First-principles data

[r²SCAN] Cl→Rh substitution (Cl in place of Rh) at the Σ3 (111)[1-10] symmetric tilt GB in CsCl-structure RhAl, one solute atom per 0.61 nm² (remark: not checked against measurements): min E_seg vs. substitutional solute in bulk RhAl (E_seg < 0: segregation favored) = -1.97 eV